## Fe3 Nb1 O14 Si2 Sr3 [#150], spins 120° order
DFT (LDA) results
calculated bandgap: 0.94 eV

## NaLiHfTeO6 [R3]
hybrid DFT (HSE06) results
calculated bandgap: 4.91 eV

## Ge1 Pt2 Si2 [#194], on the lattice of Pt2SnSi2
HSE03+SOC results
calculated bandgap: 0.00 eV

## Cr2 Hf1 N5 Ti2 [#166]
hybrid DFT (HSE06) results
remark: not the ground state
calculated bandgap: 0.00 eV

## Al1 Fe1 Ru1 Ta1 [#216]
HISS results
calculated bandgap: 1.54 eV

## Ta5VSi4 [P4/m]
DFT (PBEsol) results
calculated bandgap: 0.00 eV

## Cr6 Mo1 Nb1 [#123]
mBEEF results
calculated bandgap: 0.00 eV

## W3Ta2TiAl2 [Pm]
hybrid DFT (HSE06) results
calculated bandgap: 0.00 eV

## ordered AgTa0.5Nb0.5O3 [#146]
hybrid DFT (HSE06) results
calculated bandgap: 3.58 eV

## Cr4AgZnO8 [F-43m]
PBEsol+DMFT results
calculated bandgap: 0.00 eV

## Pt2 S3 Se3 Ti1 [#156], -0.8% biaxial strain in the (0001) plane
HSEsol results
calculated bandgap: 0.60 eV

## CoAsS3 [C2/m]
hybrid DFT (HSE06) results
calculated bandgap: 0.00 eV

## Ag2 S4 Sb1 Sn1 [#10]
rMS-RPBEl results
calculated bandgap: 0.00 eV

## Ag1 Cu1 Ge1 Hg1 Te4 [#82], +1.6% uniaxial strain along [110], other dimensions held
DFT (r2SCAN) results
calculated bandgap: 0.00 eV

## Mg2Cd3S3Se2 [Imm2], -0.5% uniaxial strain along [001]
hybrid DFT (HSE06) results
calculated bandgap: 2.38 eV

## ordered Fe7Al0.5Ga0.5 [#65]
hybrid DFT (HSE06) results
calculated bandgap: 0.00 eV

## C50H56F4N4O2 [#2]
r2SCAN+D3(BJ) results
calculated bandgap: 0.42 eV

## Ga1 In5 Sb6 [#21], +1% biaxial strain in the (010) plane
hybrid DFT (HSE06) results
calculated bandgap: 0.17 eV

## C4H8N2O2Se [P-1], at 3 GPa
r2SCAN+D3(BJ)-ATM results
calculated bandgap: 2.35 eV

## Cu1 Lu1 P2 Se6 [#163]
B3LYP results
calculated bandgap: 2.36 eV

## Y2CoMnO6 [R-3]
hybrid DFT (HSE06) results
calculated bandgap: 0.00 eV

## Cu2 Fe1 Pd8 [#12], +1% biaxial strain in the (001) plane
DFT (r2SCAN) results
calculated bandgap: 0.00 eV

## Y5CSe4 [I4/m]
hybrid DFT (HSE06) results
calculated bandgap: 0.00 eV

## Zn2Cd4Se3Te3 [Cm]
CAM-B3LYP results
calculated bandgap: 3.72 eV

## C1 N4 Y5 [#87]
WC results
calculated bandgap: 0.00 eV

## ordered Ga0.5Al0.5As [#156]
QSGW results
calculated bandgap: 2.10 eV

## Al2 Ga1 Mn1 [#194], spins up-up-down-down
MGGAC results
calculated bandgap: 0.00 eV

## Al2 Cu3 Nb1 [#194]
hybrid DFT (HSE06) results
calculated bandgap: 0.00 eV

## Br1 I1 Sn1 [#62]
GW (G0W0 from HSE06) results
calculated bandgap: 3.61 eV

## Mn4Fe2Pd2CoNi3 [I4mm]
DFT (PBEsol) results
calculated bandgap: 0.00 eV

## S2 Se4 Ti1 Zr2 [#156]
rev-vdW-DF2 results
calculated bandgap: 0.00 eV

## Zn2GaMg [Pmma]
HISS results
calculated bandgap: 0.00 eV